crystal  symmetry  case  theory  remark  result  experiment
Sc2SbAs  R-3m, no. 166  -  GGA-PBEsol  -  ΘD (elastic) 339.2 K  -
AgGeP  R3m, no. 160  -  r²SCAN  -  effective mass of electrons 0.19 m_0  -
GaAl3Cu2O8  R-3m, no. 166  -  r²SCAN  -  magnetic moment per atom 0.1 Bohr magnetons per atom  -
Zr2Br5Cl  Amm2, no. 38  -  DFT-LDA  doubtful: it includes the strain energy of another functional's geometry  formation energy -1.8 eV/atom  -
SnAgAuPd  I-4m2, no. 119  -  optPBE-vdW  -  volume per atom 19 Å³/atom  -
Ga3In2As5  I-4m2, no. 119  -  r²SCAN+SOC  -  calculated band-gap energy 0.3 eV  Ga0.6In0.4As (alloy, F-43m): band gap = 0.9 eV (polycrystal, direct, n-type, extrapolated to 0 K, optical absorption)
PtErP  F-43m, no. 216  -  PET-OMat-S (machine-learned potential)  without LO-TO splitting  maximum zone-center phonon frequency (no LO-TO splitting) 180 cm⁻¹  -
SrPb5Te6  C2/m  -  HISS+SOC  -  calculated direct gap Eg,dir 0.733 eV  -
In4AsSb3  R3m  -  GGA-PBEsol  -  lowest zone-centre optic mode frequency (negative when imaginary) 27.72 cm⁻¹  -
CuAu3  P63/mmc, no. 194  -  vdW-DF-cx  -  density of states N(E) averaged over approximately EF ± 0.2 eV 0.308 states/eV per atom  -
Ga3AgSc2  P3m1, no. 156  -  GGA-PBEsol  -  lowest zone-centre optic mode frequency (negative when imaginary) 104.3 cm⁻¹  -
SnCd2SiP4  I-4, no. 82  (110) plane strained biaxially by +2.4%, remaining dimensions unchanged  HSE  -  calculated band-gap energy 1.7 eV  -
Cu4Si  I4/m  +2.25% uniaxial strain along [001], other dimensions held  r²SCAN+rVV10  -  density of states N(E) averaged over approximately EF ± 0.2 eV 0.253 states/eV per atom; ΔE vs. the undeformed cell 3.783 meV/atom; stress along the uniaxial loading direction (positive for tension) 4.653 GPa  -
InAg3Sr2  Cm, no. 8  external pressure of 1 GPa  rev-vdW-DF2  -  volume per atom 26 Å³/atom  -
Bi2Ga2Cs2O  C2/m, no. 12  -  r²SCAN  -  effective mass of electrons 0.21 m_0  -
Pb5C4Ge  Cm  -  PET-OMAD-S (machine-learned potential)  -  formation energy 1.3 eV/atom  -
2H-VS2  -  -  rVV10  -  volume per atom 18 Å³/atom  -
Rh3AsP  I212121, no. 24  biaxially strained by +2.4% in the (100) plane  HSE  -  density of states N(E) averaged over approximately EF ± 0.2 eV 0.334 states/eV per atom; ΔE vs. the undeformed cell 16.87 meV/atom; mean in-plane stress σ∥ (positive = tensile) 7.511 GPa  -
LiSrBi  P63/mmc  -  SevenNet-l3i5+D3(BJ) (machine-learned potential)  without LO-TO splitting  maximum zone-center phonon frequency (no LO-TO splitting) 324 cm⁻¹  -
Zn3MgSe3Te  Pmm2, no. 25  at the lattice parameters of CdZn3Se3Te  r²SCAN  -  lowest zone-centre optic mode frequency (negative when imaginary) 51.24 cm⁻¹  -
RhCdTlI6  P312, no. 149  -  PET-MAD-S 1.6 (machine-learned potential)  -  lowest zone-centre optic mode frequency (negative when imaginary) 11.58 cm⁻¹  -
GeV2S4Se2  P-3m1, no. 164  -  rVV10  -  volume per atom 20 Å³/atom  -
InGa6P7  Imm2  -  GGA-PBEsol  -  volume per atom 21 Å³/atom  -
Bi3SbS4Br4  P1, no. 1  biaxially strained by +1.2% in the (100) plane  HSE06+D3(BJ)  without LO-TO splitting  maximum zone-center phonon frequency (no LO-TO splitting) 334 cm⁻¹  -